First-principles data

According to r²SCAN, MnTi$_{9}$Ge$_{7}$ (space group P1) (intermediate defect pair) has a shortest distance between the two Mn atoms of 3.049 Å.
According to HSE06, MnMg$_{11}$B$_{4}$N$_{12}$ (space group Amm2) (widely separated impurity pair) has a shortest distance between the two Mn atoms of 4.366 Å.
According to r²SCAN, Hg$_{7}$MnS$_{8}$ (space group P$\bar{4}$m2) (widely separated impurity pair) has a shortest distance between the two Mn atoms of 5.882 Å.